Simulation summary

## Au₄Mg₂Ni [#139]
HSEsol results
theoretical band gap: 0.00 eV

## C₂In₂TaTi₃ [#156]
PET-MAD-S 1.6 (machine-learned potential) results
lowest optical phonon at the zone centre (negative if imaginary): 46.78 cm⁻¹

## CoHfNiTi [#38]
HSE results
density of states within about 0.2 eV of the Fermi level: 0.651 states/eV per atom
mean Fermi velocity: 3.213 10⁵ m/s

## tetradymite-type Bi₂Se₂Te, biaxial ε∥ = +1.5%, (0001) plane
HSE06+D3(BJ) results
lowest optical phonon at the zone centre (negative if imaginary): 45.83 cm⁻¹

## KSe₂Sm [#166]
r²SCAN results
volume: 30.8 Å³ per atom

## AlBGa₂P₄ [#160], (11-20) in-plane biaxial strain of -2.25%, no out-of-plane cell relaxation
r²SCAN results
remark: doubtful
static dielectric constant: 10.4

## BaSbAs [Cmmm], at 4.5 GPa
HSE results
remark: doubtful
density of states within about 0.2 eV of the Fermi level: 0.314 states/eV per atom

## BaSbZn₂ [#99]
PET-OMat-S (machine-learned potential) results
remark: without LO-TO splitting
highest zone-center phonon frequency: 137 cm⁻¹

## GeSi7C2 [R3m]
PBEsol+D3(BJ) results
density of states within about 0.2 eV of the Fermi level: 0.090 states/eV per atom

## BaCSnSr₂ [#123]
GGA-PBEsol results
bulk modulus: 34 GPa

## Pd₂PtV [#123]
HSE results
formation energy: -0.53 eV per atom

## Bi₂CoO₆ [#162], uniaxially strained by +1.6% along [0001]
GGA-PBEsol results
remark: doubtful: two programs disagree under PBEsol
density of states within about 0.2 eV of the Fermi level: 0.480 states/eV per atom
spin polarisation near the Fermi level: -59.92 %
largest spin moment on one atom: 2.368 μB
uniaxial stress, positive in tension: 0.829 GPa